Simulation summary

Crystal & System & Theory & Remark & Hirshfeld spin population on each amido ligand \\
\hline
gaseous ZrCl(NH2)3⁻ & doublet, anion of: triamidochlorozirconium & ωB97X-D3(BJ) & the ion is at best metastable & 0.03 \\